Simulation summary

| Compound | Space group | System | Theory | Remark | Result |
|---|---|---|---|---|---|
| Na-Hg compound NaHg2 | P6/mmm, No. 191 | (10-10)-oriented surface, 13.4 Å thick layer | PBEsol | doubtful: it includes the strain energy of another functional's geometry | surface energy per unit area 0.57 J/m2 |
| GeCSi6 | Cm, No. 8 | - | r2SCAN | - | DOS within ~0.2 eV of E_F 0.028 states/eV per atom |
| barium cadmium oxide Ba3CdO4 | Pm-3m, No. 221 | - | MACE-MPA-0 (machine-learned potential) | - | ΔE_f -2.14 eV per atom |
| ordered Sb2Se1.5S1.5 | P2/m, No. 10 | - | PET-OMat-S+D3(BJ) (machine-learned potential) | - | isotropic shear modulus μ (Hill approximation) 17.65 GPa; aggregate Young's modulus Y (VRH) 45.48 GPa; largest normal-mode wavenumber at the simulation cell's Brillouin-zone center 264.2 cm⁻¹; Poisson's ratio (Voigt–Reuss–Hill average) 0.288 |